We ran r2SCAN meta-GGA on a Si dangling bond (backed by three O) with P in place of the Si near the interface of SiO2 on Si0.75Ge0.25(001) strained to Si (z = 3.6 Å into amorphous SiO2, with z = 0 at interface 2) (remark: one site in one model; shallow levels aren't counted) and found that its charge state with the lowest formation energy at every Fermi level in the Si0.75Ge0.25 gap is 0.00 e.

We ran r2SCAN meta-GGA on C-doped BP (F-43m, 6.25% of P sites substituted, 2.7×10²¹ cm⁻³) (periodically repeated neutral dopants, lattice constants fixed at the undoped r2SCAN values) (remark: the same calculation in HSE06 missed its lab check) and found that its spin-orbit-induced change in the Drude effective mass of the dopant-free host with the same number of holes in rigid bands is 1 %.

When a defect pair of gallium incorporated on the indium sublattice and fluorine in an interstitial position in bixbyite indium sesquioxide (Ia-3, No. 206) (charge 0, spin 1/2, on the In site with 6 O at a mean 2.18 Å, about C1 symmetry, nucleus: F with 2 In at 2.11 to 2.14 Å and 1 O at 2.34 Å, part of the defect, 2.34 Å from the atom with the most spin) is calculated with r2SCAN on HSE06 geometries, the net spin within the atom's Voronoi cell is 0.057 electrons.

When a defect pair of yttrium incorporated on the zirconium sublattice and a vacancy on the oxygen sublattice in hafnium zirconate (Pc, No. 7) (polar orthorhombic phase, Hf and Zr in alternate (001) planes, charge +2, spin 1/2, on the O site with 1 Hf and 2 Zr at a mean 2.11 Å, about C1 symmetry, nucleus: O with 2 Hf at 2.11 to 2.14 Å, 1 O at 2.30 Å and 1 Y at 2.35 Å, with the most spin) is calculated with DD-PBE0 on HSE06 geometries, the ¹⁷O A_iso is -51.9 MHz, the anisotropic ¹⁷O hyperfine coupling constant b (A∥ = a + 2b) is -87.0 MHz, the electric quadrupole interaction constant eQV_zz/h of O-17 is -8.98 MHz and the net spin within the atom's Voronoi cell is 0.551 electrons.

We ran DFT (PBEsol) on Cu at the Σ5 (001) twist grain boundary in fcc Al (one solute atom per 0.80 nm²) (remark: only its sign in r2SCAN was checked against measurements) and found that its solute-induced change in the work of separation per solute atom in the Rice-Wang model, lowest-energy site on either fracture surface (negative = embrittling) is 0.28 eV.

When randomly distributed W_Ir substitutional defects in iridium (Fm-3m, No. 225) (12.0 defects per 100 lattice sites, static lattice, directionally averaged) is calculated with PBEsol + Kubo-Greenwood (remark: spin-orbit coupling, which is left out, would probably raise it), the residual electrical resistivity is 28.1 μΩ-cm and the residual resistivity per unit defect concentration is 2.3 μΩ cm per % of sites.

When CHNH on Al/Ru-terminated RuAl(110) is calculated with rev-vdW-DF2, the minimum adsorbate–surface C–Ru distance is 2.02 Å, the minimum adsorbate–surface N–Al distance is 1.94 Å, the minimum adsorbate–surface N–Ru distance is 2.20 Å, the intra-adsorbate C–H bond length is 1.10 Å, the intra-adsorbate C–N bond length is 1.39 Å and the intra-adsorbate N–H bond length is 1.03 Å.

When the recoil ejection of HfF from the surface of fluorinated monoclinic HfO2(-111) surface with 18.3 F atoms per nm² (HfF kicked collectively along the outward normal, 3 Hf–O + 4 Hf–F bonds to the surface, Hf depth 1.78 Å below the top atom, cell area 1.31 nm², 0 K) is calculated with r2SCAN meta-GGA (remark: not checked against measurements), the frozen-geometry removal energy E_rem of neutral HfF is 20.27 eV.

We ran rev-vdW-DF2 on the reaction CH3CH2I* → CH2CH2I* + H* on Rh(111) precovered with 1.9 acac per nm² (1.57 nm² cell, acac: acetylacetonate) (remark: this method missed its lab check on clean surfaces' barriers; any barrier to entering the layer is left out) and found that its E_TS relative to the gas-phase reactant is -0.24 eV.

When the ligand transfer F* + HCl → Cl* + HF, which hands Cl to a top Ga atom (originally bonded to 5 F) on GaF3(01-12) surface at its five-coordinated site (cell area 2.01 nm²) is calculated with HSE06-D3(BJ)//r2SCAN+rVV10 (remark: not checked against measurements; the ligand ends on another atom), the reaction energy from the most stable bound state found to the separated products is 1.23 eV.

When (Be, Sb) co-doped anatase TiO2 (1 Be_Ti + 2 Sb_Ti in 16 f.u.) (most stable configuration found, fully relaxed cell, P1 symmetry, ideal anatase axes with a ≤ b) is calculated with DFT (PBEsol) (remark: not checked against measurements), the lattice constant a is 3.797 Å, the b-axis length is 3.801 Å, the c-axis length is 9.597 Å, the V/Z is 34.63 Å³ and the maximum absolute deviation of the lattice angles α, β, γ from 90° is 0.3 °.

When In replacing Hf near the interface of an amorphous HfO2 layer on amorphous In2O3 (0.4 Å from interface 1 in a-HfO2, coordinated by 6 O) is calculated with HSE06 hybrid DFT (remark: one site in one model; a metastable level; involves a charge at which the stack's own anions bond to each other; this method missed its lab check), the thermodynamic charge-state transition energy (+1/0) measured from the valence band top of amorphous In2O3 is 1.87 eV, the separation between the amorphous In2O3 conduction-band edge and the +1/0 trap level, E_C − E_t is 0.17 eV, the thermodynamic charge-state transition energy (+1/0) measured from the valence band top of amorphous HfO2 is 2.16 eV and the separation between the amorphous HfO2 conduction-band edge and the +1/0 trap level, E_C − E_t is 3.39 eV.